Relaxed structures from a DFT study of CH3O adsorbed on Ru(0001) precovered with 2.9 CH2CHCH2 per nm²

They can include metastable forms and reference structures, such as a clean host or a free molecule. Learned potentials proposed many of the starting structures, and made any amorphous part.

A slab (C10H18ORu64), relaxed in rev-vdW-DF2 with the first 32 atoms held:
93
Lattice="10.8425 0 0 -5.4212 9.3898 0 0 0 22.5" pbc="T T F"
Ru 0 1.565 6
Ru 2.711 1.565 6
Ru 5.421 1.565 6
Ru 8.132 1.565 6
Ru -1.355 3.912 6
Ru 1.355 3.912 6
Ru 4.066 3.912 6
Ru 6.777 3.912 6
Ru -2.711 6.26 6
Ru 0 6.26 6
Ru 2.711 6.26 6
Ru 5.421 6.26 6
Ru -4.066 8.607 6
Ru -1.355 8.607 6
Ru 1.355 8.607 6
Ru 4.066 8.607 6
Ru 1.355 0.783 8.138
Ru 4.066 0.783 8.138
Ru 6.777 0.783 8.138
Ru 9.487 0.783 8.138
Ru 0 3.13 8.138
Ru 2.711 3.13 8.138
Ru 5.421 3.13 8.138
Ru 8.132 3.13 8.138
Ru -1.355 5.477 8.138
Ru 1.355 5.477 8.138
Ru 4.066 5.477 8.138
Ru 6.777 5.477 8.138
Ru -2.711 7.825 8.138
Ru 0 7.825 8.138
Ru 2.711 7.825 8.138
Ru 5.421 7.825 8.138
Ru 4.071 3.907 10.239
Ru 8.139 1.541 10.257
Ru 0.008 1.559 10.279
Ru 2.716 1.562 10.266
Ru 5.448 1.563 10.278
Ru -1.336 3.917 10.252
Ru 1.357 3.908 10.292
Ru 6.775 3.905 10.269
Ru -2.706 6.256 10.277
Ru 0.004 6.264 10.254
Ru 2.72 6.261 10.28
Ru 5.432 6.264 10.275
Ru -4.058 8.6 10.265
Ru -1.355 8.61 10.268
Ru 1.357 8.594 10.27
Ru 4.073 8.603 10.287
Ru 4.107 0.773 12.323
Ru 6.747 0.78 12.31
Ru 9.499 0.764 12.327
Ru -0.009 3.117 12.331
Ru 5.392 3.131 12.325
Ru 2.742 3.151 12.318
Ru -1.388 5.5 12.332
Ru 4.103 5.457 12.332
Ru 0.001 7.837 12.324
Ru 5.412 7.812 12.318
Ru 1.353 0.794 12.381
Ru 8.132 3.083 12.352
Ru 1.343 5.471 12.361
Ru 6.827 5.481 12.356
Ru -2.718 7.826 12.37
Ru 2.724 7.848 12.393
O 4.128 3.835 13.908
C -1.46 2.607 14.196
C -2.668 4.825 14.204
C 1.416 7.133 14.349
C 2.655 0.105 14.356
H 3.653 0.618 14.404
H -0.476 3.142 14.357
H -1.699 5.362 14.416
H 0.439 7.681 14.41
C 1.501 0.934 14.541
C 8.198 3.392 14.47
C 1.353 5.696 14.505
C -2.747 8.062 14.518
C 2.581 7.945 14.556
H 9.417 1.602 14.651
H 7.363 5.39 14.698
H 1.68 1.972 14.84
H 2.248 5.244 14.943
H 0.426 5.311 14.942
H -1.823 7.64 14.929
H 2.402 8.977 14.877
H 0.64 0.467 15.034
H 7.375 2.938 15.028
H 3.442 7.467 15.038
H -3.653 7.636 14.969
C 4.345 3.642 15.302
H 4.578 2.582 15.501
H 5.19 4.269 15.635
H 3.445 3.923 15.874

A slab (C10H18ORu64), relaxed in rev-vdW-DF2 with the first 32 atoms held:
93
Lattice="10.8425 0 0 -5.4212 9.3898 0 0 0 22.5" pbc="T T F"
Ru 0 1.565 6
Ru 2.711 1.565 6
Ru 5.421 1.565 6
Ru 8.132 1.565 6
Ru -1.355 3.912 6
Ru 1.355 3.912 6
Ru 4.066 3.912 6
Ru 6.777 3.912 6
Ru -2.711 6.26 6
Ru 0 6.26 6
Ru 2.711 6.26 6
Ru 5.421 6.26 6
Ru -4.066 8.607 6
Ru -1.355 8.607 6
Ru 1.355 8.607 6
Ru 4.066 8.607 6
Ru 1.355 0.783 8.138
Ru 4.066 0.783 8.138
Ru 6.777 0.783 8.138
Ru 9.487 0.783 8.138
Ru 0 3.13 8.138
Ru 2.711 3.13 8.138
Ru 5.421 3.13 8.138
Ru 8.132 3.13 8.138
Ru -1.355 5.477 8.138
Ru 1.355 5.477 8.138
Ru 4.066 5.477 8.138
Ru 6.777 5.477 8.138
Ru -2.711 7.825 8.138
Ru 0 7.825 8.138
Ru 2.711 7.825 8.138
Ru 5.421 7.825 8.138
Ru 6.782 3.911 10.239
Ru -0.007 6.251 10.233
Ru 0.005 1.555 10.261
Ru 2.711 1.563 10.253
Ru 5.412 1.569 10.271
Ru 8.14 1.558 10.267
Ru -1.355 3.904 10.3
Ru 1.359 3.906 10.279
Ru 4.069 3.912 10.292
Ru -2.708 6.25 10.279
Ru 2.718 6.255 10.274
Ru 5.428 6.256 10.262
Ru -4.058 8.617 10.283
Ru -1.358 8.616 10.273
Ru 1.362 8.599 10.276
Ru 4.073 8.6 10.253
Ru 6.757 0.75 12.319
Ru 9.477 0.784 12.298
Ru 2.724 3.121 12.323
Ru 8.115 3.119 12.345
Ru -1.352 5.497 12.342
Ru 1.327 5.481 12.311
Ru 6.805 5.496 12.309
Ru -2.74 7.815 12.311
Ru -0.02 7.76 12.303
Ru 5.446 7.821 12.327
Ru 1.359 0.767 12.385
Ru 4.135 0.772 12.376
Ru -0.02 3.105 12.366
Ru 5.427 3.149 12.4
Ru 4.058 5.466 12.374
Ru 2.729 7.856 12.361
O -0.193 6.372 13.942
C 5.406 1.039 14.227
H 6.453 0.6 14.319
C 6.575 3.31 14.29
C 1.346 2.25 14.37
H 2.325 2.788 14.428
H 7.564 2.78 14.376
C 4.007 7.072 14.362
H 5.027 7.525 14.442
C 5.401 2.487 14.475
C 0.167 3.068 14.521
C 3.947 5.641 14.527
C 2.893 7.964 14.512
C 1.392 0.827 14.558
H 6.6 4.283 14.792
H 3.132 8.981 14.845
H 2.333 0.399 14.916
H 4.785 0.416 14.89
H 0.346 4.092 14.86
H 3.006 5.26 14.949
H 0.502 0.373 15.009
H -0.689 2.586 15.008
H 4.835 5.181 14.967
H 1.995 7.544 14.98
H 4.571 2.904 15.055
H -1.615 7.193 15.218
C -0.662 6.636 15.264
H -0.833 5.685 15.797
H 0.083 7.232 15.82

A slab (C10H18ORu64), relaxed in rev-vdW-DF2 with the first 32 atoms held:
93
Lattice="10.8425 0 0 -5.4212 9.3898 0 0 0 22.5" pbc="T T F"
Ru 0 1.565 6
Ru 2.711 1.565 6
Ru 5.421 1.565 6
Ru 8.132 1.565 6
Ru -1.355 3.912 6
Ru 1.355 3.912 6
Ru 4.066 3.912 6
Ru 6.777 3.912 6
Ru -2.711 6.26 6
Ru 0 6.26 6
Ru 2.711 6.26 6
Ru 5.421 6.26 6
Ru -4.066 8.607 6
Ru -1.355 8.607 6
Ru 1.355 8.607 6
Ru 4.066 8.607 6
Ru 1.355 0.783 8.138
Ru 4.066 0.783 8.138
Ru 6.777 0.783 8.138
Ru 9.487 0.783 8.138
Ru 0 3.13 8.138
Ru 2.711 3.13 8.138
Ru 5.421 3.13 8.138
Ru 8.132 3.13 8.138
Ru -1.355 5.477 8.138
Ru 1.355 5.477 8.138
Ru 4.066 5.477 8.138
Ru 6.777 5.477 8.138
Ru -2.711 7.825 8.138
Ru 0 7.825 8.138
Ru 2.711 7.825 8.138
Ru 5.421 7.825 8.138
Ru -1.333 3.913 10.249
Ru 4.071 3.905 10.233
Ru 8.137 1.546 10.254
Ru -0.011 1.565 10.291
Ru 2.716 1.563 10.272
Ru 5.435 1.568 10.28
Ru 1.367 3.917 10.302
Ru 6.774 3.91 10.268
Ru -2.702 6.261 10.273
Ru 0.004 6.259 10.273
Ru 2.717 6.268 10.278
Ru 5.431 6.272 10.271
Ru -4.061 8.604 10.263
Ru -1.358 8.609 10.268
Ru 1.364 8.608 10.271
Ru 4.073 8.608 10.272
Ru 1.349 0.756 12.319
Ru 6.777 0.795 12.311
Ru 0.023 3.076 12.346
Ru 2.735 3.146 12.324
Ru 5.39 3.149 12.327
Ru 4.095 5.45 12.323
Ru -1.362 5.46 12.316
Ru 6.776 5.506 12.303
Ru 0.009 7.836 12.317
Ru 5.413 7.823 12.313
Ru 4.095 0.771 12.367
Ru 9.515 0.839 12.389
Ru 8.117 3.164 12.365
Ru 1.347 5.476 12.373
Ru -2.71 7.801 12.386
Ru 2.734 7.859 12.389
O 4.26 4.006 13.939
C -1.068 2.103 14.265
C 8.361 4.22 14.288
H 1.725 0.455 14.417
H -0.169 2.776 14.416
H -1.557 4.832 14.427
C 1.397 7.09 14.355
H 0.419 7.637 14.407
C -2.72 9.295 14.366
C 3.883 0.718 14.521
C 8.5 2.795 14.474
C 1.32 5.659 14.521
C -2.793 7.874 14.553
C 2.568 7.9 14.55
H 7.489 4.706 14.743
H 9.959 1.207 14.879
H 3.698 1.742 14.854
H 0.379 5.283 14.936
H -3.758 7.474 14.882
H 2.395 8.929 14.885
H 4.732 0.242 15.027
H 7.697 2.257 14.989
H 2.198 5.182 14.964
H -1.93 7.397 15.034
H 3.428 7.417 15.029
C 4.668 4.168 15.296
H 5.366 5.019 15.382
H 5.168 3.252 15.653
H 3.792 4.365 15.936

A slab (C10H18ORu64), relaxed in rev-vdW-DF2 with the first 32 atoms held:
93
Lattice="10.8425 0 0 -5.4212 9.3898 0 0 0 22.5" pbc="T T F"
Ru 0 1.565 6
Ru 2.711 1.565 6
Ru 5.421 1.565 6
Ru 8.132 1.565 6
Ru -1.355 3.912 6
Ru 1.355 3.912 6
Ru 4.066 3.912 6
Ru 6.777 3.912 6
Ru -2.711 6.26 6
Ru 0 6.26 6
Ru 2.711 6.26 6
Ru 5.421 6.26 6
Ru -4.066 8.607 6
Ru -1.355 8.607 6
Ru 1.355 8.607 6
Ru 4.066 8.607 6
Ru 1.355 0.783 8.138
Ru 4.066 0.783 8.138
Ru 6.777 0.783 8.138
Ru 9.487 0.783 8.138
Ru 0 3.13 8.138
Ru 2.711 3.13 8.138
Ru 5.421 3.13 8.138
Ru 8.132 3.13 8.138
Ru -1.355 5.477 8.138
Ru 1.355 5.477 8.138
Ru 4.066 5.477 8.138
Ru 6.777 5.477 8.138
Ru -2.711 7.825 8.138
Ru 0 7.825 8.138
Ru 2.711 7.825 8.138
Ru 5.421 7.825 8.138
Ru 5.434 1.559 10.249
Ru -4.06 8.602 10.246
Ru 0.015 1.567 10.267
Ru 2.708 1.577 10.292
Ru 8.141 1.563 10.259
Ru -1.349 3.902 10.274
Ru 1.366 3.913 10.263
Ru 4.067 3.916 10.271
Ru 6.789 3.901 10.26
Ru -2.692 6.255 10.266
Ru 0.013 6.258 10.289
Ru 2.712 6.255 10.263
Ru 5.42 6.261 10.286
Ru -1.344 8.599 10.272
Ru 1.361 8.608 10.265
Ru 4.072 8.596 10.276
Ru 1.356 0.746 12.326
Ru 4.082 0.779 12.312
Ru 9.467 0.76 12.303
Ru 5.448 3.136 12.295
Ru -1.336 5.492 12.308
Ru 1.361 5.494 12.322
Ru 6.786 5.451 12.292
Ru -2.744 7.812 12.322
Ru 2.729 7.833 12.309
Ru 5.441 7.846 12.336
Ru 6.794 0.777 12.368
Ru 0.019 3.137 12.362
Ru 2.771 3.117 12.375
Ru 8.155 3.164 12.412
Ru 4.088 5.498 12.4
Ru 0.007 7.806 12.404
O -4.044 8.607 13.89
C -0.123 9.193 14.344
H 4.321 0.357 14.393
C 6.497 0.606 14.5
C 9.225 2.686 14.485
C -0.212 3.055 14.502
C 3.176 3.214 14.498
C 3.04 4.654 14.454
C 8.161 3.635 14.556
H 2.024 5.067 14.597
C 4.137 5.567 14.573
C -0.194 7.781 14.575
H 8.982 1.633 14.686
H 4.176 2.871 14.808
H -2.398 4.669 14.804
H 6.322 1.601 14.923
H 0.443 2.274 14.903
H -0.002 4.042 14.939
H 3.908 6.58 14.919
H -1.161 7.359 14.866
H 7.332 0.083 14.987
H 2.38 2.657 15
H 7.21 3.335 14.999
H 5.077 5.163 14.967
H 0.666 7.317 15.072
C -4.066 8.582 15.313
H -4.091 7.536 15.664
H -4.963 9.11 15.678
H -3.163 9.078 15.71

A slab (C10H18ORu64), relaxed in rev-vdW-DF2 with the first 32 atoms held:
93
Lattice="10.8425 0 0 -5.4212 9.3898 0 0 0 22.5" pbc="T T F"
Ru 0 1.565 6
Ru 2.711 1.565 6
Ru 5.421 1.565 6
Ru 8.132 1.565 6
Ru -1.355 3.912 6
Ru 1.355 3.912 6
Ru 4.066 3.912 6
Ru 6.777 3.912 6
Ru -2.711 6.26 6
Ru 0 6.26 6
Ru 2.711 6.26 6
Ru 5.421 6.26 6
Ru -4.066 8.607 6
Ru -1.355 8.607 6
Ru 1.355 8.607 6
Ru 4.066 8.607 6
Ru 1.355 0.783 8.138
Ru 4.066 0.783 8.138
Ru 6.777 0.783 8.138
Ru 9.487 0.783 8.138
Ru 0 3.13 8.138
Ru 2.711 3.13 8.138
Ru 5.421 3.13 8.138
Ru 8.132 3.13 8.138
Ru -1.355 5.477 8.138
Ru 1.355 5.477 8.138
Ru 4.066 5.477 8.138
Ru 6.777 5.477 8.138
Ru -2.711 7.825 8.138
Ru 0 7.825 8.138
Ru 2.711 7.825 8.138
Ru 5.421 7.825 8.138
Ru 1.366 3.91 10.233
Ru 6.777 3.912 10.23
Ru 0.007 1.552 10.273
Ru 2.713 1.564 10.279
Ru 5.43 1.56 10.262
Ru 8.126 1.565 10.281
Ru -1.354 3.902 10.288
Ru 4.075 3.903 10.284
Ru -2.701 6.253 10.264
Ru 0.005 6.27 10.281
Ru 2.72 6.251 10.272
Ru 5.415 6.271 10.273
Ru -4.057 8.593 10.253
Ru -1.343 8.595 10.268
Ru 1.364 8.602 10.258
Ru 4.08 8.599 10.273
Ru 4.084 0.802 12.301
Ru 9.495 0.793 12.3
Ru 0.023 3.111 12.312
Ru 2.714 3.142 12.343
Ru 5.409 3.105 12.319
Ru 1.376 5.424 12.322
Ru 4.077 5.483 12.31
Ru 6.759 5.462 12.319
Ru -2.69 7.818 12.321
Ru 2.729 7.802 12.327
Ru 1.379 0.762 12.364
Ru 6.796 0.776 12.383
Ru 8.122 3.143 12.412
Ru -1.355 5.459 12.356
Ru -0.006 7.825 12.392
Ru 5.412 7.822 12.39
O 1.568 3.996 13.935
C 7.056 4.008 14.159
H 6.737 5.107 14.252
C 1.361 8.58 14.349
H 2.286 7.94 14.391
C -4.154 8.628 14.394
C 6.976 0.604 14.528
C 1.43 0.662 14.525
C 8.45 3.825 14.487
C -1.513 5.005 14.469
H -3.223 8.014 14.462
H 6.293 3.378 14.645
C 0.121 7.885 14.555
C 5.446 7.924 14.564
H 7.98 0.907 14.85
H 2.415 1.005 14.86
H -0.527 4.809 14.901
H -1.965 5.905 14.919
H 0.193 6.856 14.909
H 6.17 1.136 15.049
H 0.594 1.208 14.978
H 5.499 6.905 14.957
H -0.678 8.465 15.033
H 4.626 8.512 14.994
H 8.746 2.944 15.069
H 3.027 4.691 15.246
C 2.041 4.195 15.267
H 2.134 3.221 15.776
H 1.331 4.827 15.829
